| Formula | Case | Functional | Remark | Result |
|---|---|---|---|---|
| P on Si's site near the interface of SiO2 on Si3N4 | 0.9 Å into the amorphous SiO2 from interface 2, at a site bonded to 1 N + 3 O | r2SCAN | one site in one model; a metastable level in HSE06; the same calculation in HSE06 missed its lab check | defect level (+1/0) above EV of a-Si3N4 1.83 eV; defect level (0/-1) above EV of a-Si3N4 1.68 eV |
| V_N near the a-Al2O3/a-Si3N4 interface | site in the amorphous Si3N4 film, 3.1 Å off interface 2, CN = 3 (Si) | TASK | one site in one model; a metastable level in HSE06; the glass itself may hold the carrier; the carrier is trapped on other atoms nearby; the same calculation in HSE06 missed its lab check | defect level (+3/+2) above EV of a-Si3N4 0.04 eV |